{"compound": "CoGeMn2", "space_group": "F-43m", "system": "12 GPa", "method": "LDA", "volume per atom [Å³ per atom]": 10.4}
{"compound": "Li2SrGeSe4", "space_group": "I-42m", "method": "HSE06", "volume per atom [Å³ per atom]": 24.2}
{"compound": "Al2FeOSn4", "space_group": "P-3m1", "method": "SevenNet-l3i5 (machine-learned potential)", "volume per atom [Å³ per atom]": 19.3}
{"compound": "Cu2Mg2Si3", "space_group": "C2/m", "method": "r²SCAN", "volume per atom [Å³ per atom]": 15.1}